According to r2SCAN, an O atom (bonded to 1 In, 1 Ga and 2 Zn at 1.86 to 2.18 Å) in a-InGaZnO4 (cooling rate 3 K/ps) (defect-free, quenched sample 6) (remark: such values missed their lab check; a learned potential made the glass; the sign means little, as η is near 1) has a nuclear quadrupole coupling constant C_Q of ¹⁷O of -3.44 MHz and an asymmetry η_Q of the quadrupole coupling tensor of 0.94. At the LAK on r²SCAN geometries level, an O atom (bonded to 1 In and 3 Zn; 3.01 Å from the defect) at an O vacancy holding one H (charge -1; as H on metal; the missing O was bonded to 2 In and 1 Ga; nearest metals Ga at 1.6 Å, In at 1.7 Å, In at 2.4 Å, Zn at 3.3 Å and Zn at 3.7 Å) in amorphous multicomponent oxide with In, Ga and Zn cations in a mole ratio of 5:1:6 (remark: such values missed their lab check; a learned potential made the glass; it may ionize in a larger cell; metals trap two of the electrons, and in HSE06 such forms are almost never as stable as charge +1) shows a nuclear quadrupole coupling constant C_Q of ¹⁷O of 2.68 MHz. At the r2SCAN level, an O atom (bonded to 2 Ga and 1 Zn; 2.84 Å from the defect) at interstitial H (charge -1; as H on metal; nearest metals Zn at 1.7 Å, Zn at 1.8 Å, Ga at 3.0 Å, Ga at 3.1 Å and Ga at 3.1 Å) in amorphous gallium zinc oxide with an atomic Ga:Zn ratio of 1:1 (remark: such values missed their lab check; a learned potential made the glass; usually not the lowest form at this charge) shows a nuclear quadrupole coupling constant C_Q of ¹⁷O of -5.15 MHz and an asymmetry η_Q of the quadrupole coupling tensor of 0.79. According to r2SCAN, an O atom (neighbours Ga at 1.83 Å (which has 4 O), Zn at 1.92 Å (4 O), Zn at 2.03 Å (4 O), Zn at 2.14 Å (3 O); 2.46 Å from the defect) at an O vacancy (charge 0; the missing O was bonded to 1 Ga and 2 Zn; nearest metals Zn at 1.6 Å, Zn at 1.6 Å, Ga at 2.4 Å, Zn at 2.7 Å and Zn at 2.8 Å) in amorphous gallium zinc oxide with an atomic Ga:Zn ratio of 1:5 (remark: such values missed their lab check; a learned potential made the glass) has a nuclear quadrupole coupling constant C_Q of ¹⁷O of -3.02 MHz and an asymmetry η_Q of the quadrupole coupling tensor of 0.24. According to r2SCAN, an O atom (bonded to 1 In, 2 Ga and 1 Zn; 2.88 Å from the defect) at an O vacancy (charge +2; the missing O was bonded to 1 In, 1 Ga and 1 Zn; nearest metals Zn at 2.2 Å, In at 2.4 Å, Ga at 2.7 Å, Ga at 3.2 Å and Ga at 3.8 Å) in amorphous In-Ga-Zn oxide (In:Ga:Zn = 1:4:1) (remark: such values missed their lab check; a learned potential made the glass) has a nuclear quadrupole coupling constant C_Q of ¹⁷O of 3.59 MHz and an asymmetry η_Q of the quadrupole coupling tensor of 0.51. At the r2SCAN level, an O atom (bonded to 4 In; 3.87 Å from the defect) at an O vacancy holding two H (charge 0; as two H on metals; the missing O was bonded to 3 In and 1 Ga; nearest metals Ga at 1.8 Å, In at 2.3 Å, In at 2.4 Å, In at 2.5 Å and In at 3.6 Å) in amorphous multicomponent oxide with In, Ga and Zn cations in a mole ratio of 10:1:1 (remark: such values missed their lab check; a learned potential made the glass; includes a lasting rearrangement of the glass) shows a nuclear quadrupole coupling constant C_Q of ¹⁷O of -2.68 MHz and an asymmetry η_Q of the quadrupole coupling tensor of 0.82. According to r2SCAN, an O atom (bonded to 2 In, 1 Ga and 1 Zn at 1.84 to 2.29 Å) in amorphous multicomponent oxide with In, Ga and Zn cations in a mole ratio of 2:1:3 (defect-free, quenched sample 5) (remark: such values missed their lab check; a learned potential made the glass) has a nuclear quadrupole coupling constant C_Q of ¹⁷O of -2.27 MHz and an asymmetry η_Q of the quadrupole coupling tensor of 0.59. According to r2SCAN, an O atom (bonded to 3 Ga at 1.86 to 1.89 Å) in amorphous In-Ga-Zn oxide (In:Ga:Zn = 1:3:6) (defect-free, quenched sample 7) (remark: such values missed their lab check; a learned potential made the glass) has a nuclear quadrupole coupling constant C_Q of ¹⁷O of 5.53 MHz and an asymmetry η_Q of the quadrupole coupling tensor of 0.11.